Relaxed structures from a DFT study of interstitial Zn at the Sb core of the 90° Shockley partial in GaSb (F-43m)

They can include metastable forms and reference structures, such as a clean host or a free molecule. Learned potentials proposed many of the starting structures, and made any amorphous part.

The host after the guest has left (288 Ga and 288 Sb atoms), relaxed in r2SCAN:
576
Lattice="21.2393 -21.3152 0.0118 23.7565 21.3152 -0.032 0 0 17.3492" pbc="T T T"
Sb 22.106 -18.215 0.043
Ga 24.582 -17.319 0.032
Sb 16.957 -14.657 0.021
Sb 24.469 -14.663 0.019
Ga 19.464 -13.767 0.024
Ga 26.936 -13.736 0.008
Sb 11.878 -11.125 0.013
Sb 19.436 -11.102 0.015
Sb 26.897 -11.099 0.001
Ga 21.945 -10.219 0.01
Sb 21.983 -7.557 0.011
Ga 31.889 -6.832 0.004
Ga 16.982 -6.661 0.004
Ga 24.49 -6.666 0.004
Ga 9.314 -6.629 0.017
Sb 31.899 -4.219 0.017
Sb 39.222 -4.076 0.006
Sb 9.223 -3.959 0.027
Sb 17.109 -3.996 0
Sb 24.609 -4.006 0.011
Ga 4.164 -3.107 0.034
Ga 19.661 -3.122 0.005
Ga 27.116 -3.109 0.005
Sb 20.019 -0.473 0.002
Sb 27.387 -0.454 0.02
Ga 22.539 0.442 -0.008
Sb 8.261 3.111 -0.006
Sb 22.849 3.093 -0.006
Sb 38.316 3.063 0.012
Sb 15.515 3.222 -0.001
Ga 17.993 4.043 -0.005
Ga 25.372 3.997 -0.01
Ga 40.822 3.993 0.013
Sb 18.068 6.676 -0.016
Sb 25.5 6.659 -0.01
Ga 20.554 7.548 -0.008
Ga 28.02 7.548 -0.015
Ga 35.62 7.485 -0.016
Sb 20.585 10.193 -0.009
Sb 28.066 10.214 -0.012
Ga 23.07 11.098 -0.01
Ga 30.584 11.098 -0.021
Sb 23.038 13.754 -0.005
Sb 30.562 13.77 -0.015
Ga 18.06 14.593 -0.016
Ga 25.529 14.649 -0.004
Sb 25.426 17.308 0.004
Ga 20.422 18.184 0.006
Sb 41.316 -0.477 0.074
Sb 3.804 -0.448 0.132
Ga 1.275 0.45 0.098
Ga 8.596 0.43 0.093
Ga 29.895 0.423 0.063
Ga 38.773 0.427 0.178
Ga 14.944 0.662 0.342
Ga 12.657 0.656 1.351
Sb 35.586 -4.137 2.05
Sb 13.235 -3.872 2.012
Ga 33.603 0.321 1.997
Sb 11.87 3.148 2.03
Sb 30.629 -11.093 2.142
Ga 35.598 -6.767 2.098
Ga 13.177 -6.566 2.1
Ga 15.862 -3.059 2.149
Sb 34.262 2.951 2.108
Ga 29.169 3.984 2.14
Ga 7.028 4.055 2.135
Ga 14.286 4.138 2.13
Sb 29.278 6.654 2.146
Ga 31.827 7.507 2.116
Ga 9.415 7.592 2.103
Sb 16.86 10.177 2.138
Sb 31.864 10.201 2.136
Sb 18.354 -18.217 2.216
Ga 20.845 -17.313 2.209
Sb 20.73 -14.657 2.193
Sb 28.183 -14.62 2.16
Ga 15.634 -13.824 2.189
Ga 23.224 -13.768 2.185
Sb 15.642 -11.13 2.176
Sb 23.19 -11.11 2.178
Ga 33.133 -10.277 2.16
Ga 10.624 -10.183 2.183
Ga 18.163 -10.227 2.186
Ga 25.68 -10.209 2.175
Sb 33.127 -7.651 2.167
Sb 18.209 -7.551 2.192
Sb 25.713 -7.557 2.174
Sb 10.64 -7.48 2.179
Ga 20.736 -6.673 2.182
Ga 28.209 -6.675 2.16
Sb 5.466 -3.97 2.208
Sb 20.865 -4.008 2.193
Sb 28.307 -4.021 2.169
Ga 38.03 -3.173 2.183
Ga 23.391 -3.107 2.182
Ga 30.801 -3.145 2.161
Ga 7.976 -3.029 2.24
Sb 23.675 -0.451 2.201
Sb 31.062 -0.491 2.22
Sb 16.41 -0.44 2.245
Ga 18.904 0.43 2.203
Ga 42.517 0.448 2.222
Ga 26.198 0.464 2.191
Sb 4.59 3.099 2.19
Sb 19.148 3.087 2.164
Sb 26.605 3.106 2.158
Ga 36.901 3.809 2.168
Ga 21.644 3.985 2.17
Sb 36.868 6.53 2.159
Sb 21.767 6.643 2.162
Sb 14.348 6.75 2.156
Ga 16.85 7.545 2.152
Ga 24.265 7.55 2.16
Sb 24.311 10.212 2.161
Ga 19.34 11.07 2.153
Ga 26.815 11.11 2.159
Sb 19.303 13.714 2.152
Sb 26.796 13.775 2.167
Ga 21.775 14.625 2.162
Ga 29.305 14.677 2.163
Sb 21.669 17.278 2.168
Ga 24.136 18.185 2.169
Sb 23.788 20.844 2.197
Sb 37.535 -0.59 2.318
Ga 5.09 0.456 2.288
Sb 7.679 -0.363 2.433
Sb 12.675 -0.385 3.882
Sb 34.894 -0.64 4.113
Ga 12.082 -2.984 4.234
Ga 10.671 4.1 4.231
Ga 26.955 -13.756 4.342
Sb 11.875 -11.132 4.349
Sb 19.432 -11.12 4.349
Sb 26.919 -11.102 4.336
Ga 14.383 -10.186 4.334
Ga 21.94 -10.229 4.346
Ga 29.405 -10.213 4.315
Sb 21.986 -7.567 4.344
Sb 29.425 -7.568 4.323
Sb 14.41 -7.487 4.309
Ga 24.489 -6.662 4.34
Ga 31.919 -6.716 4.32
Sb 31.984 -4.073 4.315
Sb 39.229 -4.117 4.338
Sb 24.617 -4.005 4.343
Ga 34.468 -3.236 4.25
Ga 27.122 -3.101 4.336
Sb 27.406 -0.448 4.347
Sb 38.287 2.987 4.336
Sb 15.436 3.096 4.278
Sb 22.857 3.094 4.34
Sb 30.387 3.09 4.324
Sb 8.201 3.22 4.335
Ga 32.99 3.912 4.28
Ga 17.927 3.965 4.328
Ga 25.38 4.006 4.331
Ga 40.782 3.965 4.342
Sb 18.042 6.619 4.318
Sb 33.062 6.601 4.296
Sb 10.651 6.73 4.254
Sb 25.511 6.669 4.327
Ga 20.53 7.52 4.329
Ga 35.606 7.477 4.321
Ga 13.131 7.585 4.329
Ga 28.034 7.565 4.317
Sb 13.124 10.206 4.324
Sb 20.566 10.175 4.324
Sb 28.089 10.237 4.322
Ga 15.62 11.045 4.295
Ga 23.055 11.081 4.33
Ga 30.614 11.14 4.305
Sb 15.594 13.673 4.263
Sb 23.019 13.74 4.333
Sb 30.627 13.83 4.319
Ga 18.065 14.567 4.326
Ga 25.51 14.636 4.333
Sb 25.396 17.295 4.341
Ga 20.421 18.166 4.339
Sb 22.11 -18.212 4.376
Ga 24.59 -17.309 4.368
Sb 16.942 -14.686 4.357
Sb 24.473 -14.654 4.353
Ga 19.451 -13.784 4.358
Ga 16.954 -6.628 4.359
Ga 9.397 -6.513 4.357
Sb 17.047 -3.953 4.371
Sb 9.422 -3.798 4.367
Ga 4.126 -3.119 4.366
Ga 19.618 -3.104 4.359
Sb 3.745 -0.461 4.383
Sb 19.96 -0.452 4.441
Sb 41.357 -0.493 4.398
Ga 38.83 0.349 4.387
Ga 1.222 0.446 4.39
Ga 15.162 0.421 4.4
Ga 22.494 0.445 4.397
Ga 29.915 0.459 4.38
Ga 8.796 0.655 4.697
Ga 11.077 0.642 5.705
Ga 33.689 0.322 6.321
Sb 35.609 -4.225 6.417
Sb 34.232 2.972 6.444
Sb 11.822 3.135 6.379
Ga 9.421 7.575 6.44
Sb 18.338 -18.233 6.545
Ga 20.833 -17.324 6.542
Sb 20.724 -14.664 6.529
Sb 28.179 -14.613 6.525
Ga 15.625 -13.831 6.515
Ga 23.221 -13.772 6.523
Sb 15.64 -11.137 6.498
Sb 23.191 -11.11 6.515
Sb 30.628 -11.102 6.477
Ga 10.623 -10.186 6.514
Ga 18.163 -10.24 6.514
Ga 25.683 -10.205 6.501
Ga 33.115 -10.248 6.492
Sb 18.218 -7.567 6.509
Sb 33.116 -7.624 6.487
Sb 10.638 -7.485 6.523
Sb 25.722 -7.549 6.505
Ga 35.614 -6.832 6.458
Ga 20.743 -6.68 6.512
Ga 28.219 -6.658 6.492
Ga 13.172 -6.568 6.496
Sb 5.439 -4.004 6.52
Sb 20.879 -4.018 6.511
Sb 28.331 -4.004 6.495
Sb 13.222 -3.873 6.487
Ga 38.027 -3.232 6.511
Ga 7.937 -3.054 6.515
Ga 23.407 -3.113 6.514
Ga 30.832 -3.124 6.483
Sb 37.565 -0.64 6.512
Sb 23.742 -0.462 6.533
Sb 31.143 -0.48 6.495
Ga 26.248 0.467 6.527
Sb 4.586 3.112 6.526
Sb 19.124 3.079 6.508
Sb 26.604 3.114 6.504
Ga 36.872 3.79 6.482
Ga 14.307 4 6.466
Ga 21.634 3.974 6.506
Ga 29.151 4.007 6.493
Ga 7.036 4.065 6.528
Sb 36.865 6.517 6.488
Sb 14.33 6.65 6.481
Sb 21.761 6.637 6.501
Sb 29.271 6.672 6.493
Ga 16.821 7.514 6.477
Ga 24.264 7.536 6.5
Ga 31.81 7.544 6.462
Sb 16.849 10.154 6.463
Sb 24.307 10.199 6.498
Sb 31.855 10.225 6.478
Ga 19.332 11.051 6.494
Ga 26.812 11.091 6.495
Sb 19.303 13.696 6.496
Sb 26.784 13.755 6.497
Ga 21.771 14.628 6.503
Ga 29.29 14.648 6.485
Sb 21.667 17.284 6.512
Ga 24.137 18.194 6.516
Ga 15.815 -3.02 6.563
Sb 7.342 -0.437 6.623
Ga 4.862 0.45 6.578
Ga 18.676 0.437 6.609
Ga 42.498 0.426 6.589
Sb 23.812 20.858 6.56
Sb 16.073 -0.358 6.751
Sb 11.066 -0.419 8.215
Sb 34.969 -0.648 8.392
Ga 29.405 -10.207 8.645
Sb 14.446 -7.533 8.642
Sb 31.99 -4.077 8.642
Ga 34.463 -3.222 8.556
Ga 11.725 -3.014 8.56
Ga 32.991 3.965 8.597
Ga 10.684 4.086 8.563
Sb 33.061 6.639 8.633
Sb 10.64 6.715 8.608
Ga 13.125 7.565 8.641
Sb 13.118 10.196 8.64
Ga 15.625 11.004 8.636
Sb 15.612 13.626 8.612
Sb 22.112 -18.216 8.711
Ga 24.587 -17.313 8.703
Sb 16.933 -14.688 8.689
Sb 24.477 -14.655 8.69
Ga 19.445 -13.783 8.693
Ga 26.943 -13.72 8.68
Sb 11.878 -11.126 8.685
Sb 19.429 -11.114 8.687
Sb 26.914 -11.078 8.673
Ga 14.396 -10.216 8.667
Ga 21.94 -10.222 8.682
Sb 21.987 -7.559 8.684
Sb 29.429 -7.564 8.655
Ga 16.983 -6.661 8.679
Ga 24.496 -6.66 8.677
Ga 31.922 -6.714 8.654
Ga 9.312 -6.629 8.69
Sb 39.234 -4.115 8.684
Sb 9.222 -3.96 8.701
Sb 17.112 -3.996 8.678
Sb 24.629 -4 8.683
Ga 4.161 -3.111 8.707
Ga 19.664 -3.12 8.686
Ga 27.143 -3.095 8.668
Sb 20.034 -0.472 8.697
Sb 27.453 -0.444 8.689
Ga 38.644 0.327 8.715
Ga 22.562 0.441 8.704
Ga 29.976 0.464 8.674
Sb 38.261 2.993 8.664
Sb 8.262 3.109 8.668
Sb 22.858 3.093 8.682
Sb 30.405 3.102 8.658
Sb 15.517 3.222 8.675
Ga 17.993 4.049 8.67
Ga 25.383 3.992 8.683
Ga 40.774 3.955 8.669
Sb 18.067 6.683 8.657
Sb 25.504 6.655 8.675
Ga 28.026 7.539 8.675
Ga 35.613 7.482 8.652
Ga 20.554 7.553 8.667
Sb 20.582 10.199 8.666
Sb 28.066 10.207 8.671
Ga 23.069 11.098 8.665
Ga 30.583 11.094 8.659
Sb 23.034 13.753 8.669
Sb 30.561 13.767 8.662
Ga 18.066 14.564 8.667
Ga 25.526 14.647 8.67
Sb 25.422 17.305 8.677
Ga 20.418 18.18 8.682
Sb 3.802 -0.451 8.804
Sb 41.249 -0.49 8.753
Ga 1.273 0.446 8.763
Ga 8.597 0.429 8.768
Ga 14.943 0.663 9.019
Ga 12.655 0.657 10.024
Ga 33.718 0.422 10.479
Sb 35.6 -4.257 10.718
Sb 13.235 -3.87 10.685
Sb 34.272 3.029 10.743
Sb 11.869 3.148 10.704
Sb 28.182 -14.618 10.831
Sb 15.648 -11.123 10.846
Sb 23.197 -11.104 10.848
Sb 30.624 -11.091 10.811
Ga 33.12 -10.264 10.823
Ga 25.688 -10.199 10.846
Sb 33.114 -7.635 10.82
Sb 25.731 -7.545 10.844
Ga 35.616 -6.863 10.788
Ga 28.229 -6.656 10.827
Ga 13.178 -6.563 10.772
Sb 28.348 -4 10.83
Ga 15.861 -3.057 10.823
Ga 30.853 -3.126 10.81
Sb 31.219 -0.48 10.803
Sb 19.147 3.092 10.841
Ga 36.917 3.825 10.823
Ga 21.643 3.99 10.848
Ga 7.027 4.056 10.807
Ga 14.284 4.138 10.805
Sb 36.88 6.543 10.827
Sb 21.765 6.648 10.839
Sb 29.288 6.649 10.847
Sb 14.348 6.75 10.831
Ga 16.849 7.545 10.829
Ga 31.827 7.525 10.828
Ga 9.412 7.594 10.774
Ga 24.264 7.552 10.839
Sb 16.86 10.175 10.819
Sb 24.31 10.213 10.838
Sb 31.863 10.214 10.829
Ga 19.34 11.068 10.836
Ga 26.815 11.109 10.838
Sb 19.305 13.71 10.842
Sb 26.796 13.774 10.842
Ga 21.775 14.625 10.838
Ga 29.304 14.676 10.839
Sb 21.666 17.278 10.845
Ga 24.133 18.187 10.842
Sb 18.357 -18.219 10.866
Ga 20.847 -17.31 10.869
Sb 20.732 -14.654 10.858
Ga 15.642 -13.816 10.858
Ga 23.227 -13.763 10.854
Ga 10.626 -10.178 10.855
Ga 18.169 -10.222 10.857
Sb 10.641 -7.477 10.852
Sb 18.217 -7.546 10.864
Ga 20.745 -6.667 10.855
Sb 5.465 -3.972 10.882
Sb 20.882 -4.002 10.867
Ga 38.02 -3.296 10.877
Ga 23.414 -3.1 10.856
Ga 7.974 -3.029 10.914
Sb 23.758 -0.45 10.898
Sb 16.407 -0.438 10.922
Ga 18.899 0.435 10.882
Ga 42.516 0.446 10.864
Ga 26.323 0.451 10.905
Sb 4.59 3.1 10.861
Sb 26.629 3.104 10.858
Ga 29.191 3.973 10.856
Sb 23.787 20.847 10.863
Ga 5.091 0.456 10.957
Sb 37.615 -0.684 11.062
Sb 7.679 -0.363 11.107
Sb 35.025 -0.687 12.48
Sb 12.667 -0.384 12.554
Ga 34.497 -3.276 12.878
Ga 12.081 -2.984 12.907
Ga 10.669 4.102 12.904
Sb 10.65 6.732 12.926
Sb 22.109 -18.207 13.043
Ga 24.589 -17.306 13.038
Sb 16.963 -14.667 13.024
Sb 24.475 -14.651 13.023
Ga 19.468 -13.772 13.027
Ga 26.956 -13.752 13.014
Sb 11.885 -11.113 13.02
Sb 19.443 -11.108 13.021
Sb 26.923 -11.098 13.009
Ga 14.395 -10.172 13.004
Ga 21.95 -10.22 13.017
Ga 29.41 -10.206 12.987
Sb 21.999 -7.557 13.016
Sb 29.435 -7.56 12.995
Sb 14.415 -7.476 12.98
Ga 24.504 -6.654 13.01
Ga 31.931 -6.699 12.987
Ga 16.96 -6.621 13.03
Ga 9.397 -6.512 13.032
Sb 24.645 -3.994 13.014
Sb 31.986 -4.049 12.997
Sb 17.052 -3.947 13.042
Sb 9.421 -3.798 13.041
Ga 4.127 -3.117 13.039
Ga 19.625 -3.099 13.028
Ga 27.161 -3.096 13.005
Sb 38.33 3.029 12.994
Sb 15.432 3.096 12.952
Sb 22.859 3.095 13.015
Sb 30.481 3.092 13.039
Sb 8.198 3.222 13.008
Ga 33.086 3.902 12.971
Ga 17.921 3.968 13.002
Ga 25.382 4.007 13.013
Ga 40.823 3.984 12.997
Sb 18.039 6.622 12.996
Sb 33.098 6.598 12.993
Sb 25.511 6.671 13.006
Ga 20.527 7.521 13.005
Ga 35.633 7.502 12.992
Ga 13.128 7.593 12.999
Ga 28.033 7.565 13.004
Sb 13.122 10.215 12.988
Sb 20.567 10.174 13.004
Sb 28.091 10.237 13.002
Ga 15.625 11.032 12.986
Ga 23.053 11.085 13.005
Ga 30.613 11.146 12.994
Sb 15.609 13.657 12.967
Sb 23.021 13.743 13.008
Sb 30.627 13.834 13
Ga 18.075 14.571 13.022
Ga 25.51 14.64 13.007
Sb 25.397 17.298 13.013
Ga 20.428 18.176 13.018
Sb 39.233 -4.106 13.062
Sb 3.749 -0.458 13.054
Sb 27.606 -0.458 13.07
Sb 41.404 -0.474 13.067
Sb 19.97 -0.449 13.109
Ga 15.152 0.422 13.072
Ga 22.51 0.444 13.06
Ga 30.217 0.438 13.078
Ga 38.899 0.393 13.109
Ga 1.228 0.452 13.053
Ga 8.793 0.658 13.372
Ga 11.073 0.645 14.38
Ga 35.28 0.447 14.887
Ga 35.614 -6.802 15.14
Sb 35.584 -4.176 15.1
Sb 34.515 3.03 15.09
Sb 11.819 3.138 15.053
Ga 14.303 4.004 15.139
Ga 31.824 7.527 15.148
Ga 9.422 7.577 15.112
Sb 18.35 -18.215 15.22
Ga 20.844 -17.317 15.215
Sb 20.729 -14.658 15.203
Sb 28.179 -14.611 15.198
Ga 15.692 -13.764 15.189
Ga 23.224 -13.773 15.196
Sb 15.67 -11.088 15.171
Sb 23.187 -11.113 15.189
Sb 30.631 -11.1 15.15
Ga 10.626 -10.184 15.19
Ga 18.189 -10.211 15.187
Ga 25.677 -10.218 15.175
Ga 33.121 -10.244 15.161
Sb 25.707 -7.566 15.18
Sb 33.118 -7.617 15.159
Sb 10.639 -7.484 15.198
Sb 18.232 -7.545 15.181
Ga 20.756 -6.668 15.182
Ga 28.203 -6.699 15.169
Ga 13.173 -6.567 15.17
Sb 28.283 -4.053 15.181
Sb 5.439 -3.998 15.195
Sb 20.889 -4.008 15.179
Sb 13.221 -3.872 15.16
Ga 30.779 -3.25 15.21
Ga 37.983 -3.165 15.205
Ga 7.938 -3.053 15.19
Ga 23.418 -3.108 15.179
Ga 15.814 -3.02 15.234
Sb 23.767 -0.459 15.185
Ga 26.286 0.463 15.169
Sb 4.582 3.115 15.2
Sb 19.118 3.077 15.178
Sb 26.62 3.112 15.175
Ga 21.626 3.974 15.174
Ga 29.176 3.99 15.181
Ga 37.036 3.959 15.159
Ga 7.034 4.067 15.202
Sb 21.757 6.636 15.173
Sb 36.942 6.633 15.164
Sb 14.327 6.655 15.153
Sb 29.282 6.66 15.168
Ga 16.82 7.513 15.159
Ga 24.257 7.542 15.171
Sb 16.85 10.152 15.153
Sb 24.306 10.203 15.17
Sb 31.863 10.214 15.158
Ga 19.333 11.049 15.174
Ga 26.809 11.099 15.167
Sb 19.311 13.696 15.183
Sb 26.784 13.761 15.171
Ga 21.777 14.631 15.18
Ga 29.289 14.656 15.162
Sb 21.676 17.289 15.188
Ga 24.146 18.198 15.191
Sb 23.838 20.863 15.232
Sb 37.742 -0.496 15.299
Sb 7.341 -0.435 15.299
Ga 18.665 0.436 15.268
Ga 4.861 0.453 15.252
Ga 42.541 0.452 15.26
Sb 31.235 -0.653 15.408
Sb 16.065 -0.359 15.419
Sb 33.843 -0.69 16.786
Sb 11.066 -0.417 16.891
Ga 34.323 -3.288 17.218
Ga 11.726 -3.014 17.235
Ga 10.684 4.088 17.238
Ga 14.399 -10.215 17.345
Ga 29.388 -10.246 17.324
Sb 29.389 -7.614 17.338
Sb 14.445 -7.532 17.318
Sb 30.428 3.052 17.325
Ga 33.065 3.852 17.266
Sb 33.087 6.564 17.287
Sb 10.641 6.718 17.283
Ga 13.127 7.568 17.315
Sb 13.119 10.2 17.313
Ga 15.62 11.027 17.315
Sb 15.603 13.658 17.297
